## N on O's site with added F near the interface of amorphous SiO2 on amorphous InGaZnO4 (model 2), 6.4 Å into the amorphous InGaZnO4 from interface 1
TASK results
remark: one site in one model; a metastable level in HSE06; the glass itself may hold the carrier; includes a wider rearrangement of the stack; its depth differs with its charge; the same calculation in HSE06 missed its lab check
E(0/-1) − E_V, with E_V of amorphous InGaZnO4: 0.88 eV